DFT results

Task: estimate the DFT (r2SCAN) result for HfTa4C5 in C2/m.
Answer: ρ 14.09 g/cm^3, formation energy with respect to competing phases 0 meV per atom, cohesive energy 8.41 eV/atom and DOS at E_F 0.25 per eV per atom

Task: estimate the DFT (PBE) result for Ti4SnB4S in P-6m2.
Answer: ρ 5.37 g/cm^3, formation energy with respect to competing phases 13 meV per atom, cohesive energy 6.23 eV/atom and DOS at E_F 0.29 per eV per atom

Task: estimate the DFT (r2SCAN) result for TaSiAs in P4/nmm.
Answer: ρ 9.77 g/cm^3, formation energy with respect to competing phases -48 meV per atom, cohesive energy 5.71 eV/atom and DOS at E_F 0.243 per eV per atom

Task: estimate the r²SCAN+rVV10 result for CuNbCl6 in R3.
Answer: ρ 3.21 g/cm^3, formation energy with respect to competing phases 5 meV per atom and cohesive energy 3.68 eV/atom

Task: estimate the DFT (r2SCAN) result for Rb5Te2Br in R3m.
Answer: ρ 3.23 g/cm^3, formation energy with respect to competing phases 37 meV per atom and cohesive energy 2.57 eV/atom

Task: estimate the DFT (r2SCAN) result for CaRh2In in Fm-3m.
Answer: ρ 8.49 g/cm^3, formation energy with respect to competing phases 47 meV per atom, cohesive energy 4.32 eV/atom and DOS at E_F 0.47 per eV per atom

Q: What does DFT (r2SCAN) give for K4Al6O11 in R3?
A: The ρ is 3.30 g/cm^3 and the cohesive energy is 5.54 eV/atom.

Q: What does r²SCAN+rVV10 give for Cs2PdI6 in I4/mmm?
A: The ρ is 5.20 g/cm^3, the formation energy with respect to competing phases is 16 meV per atom and the cohesive energy is 2.56 eV/atom.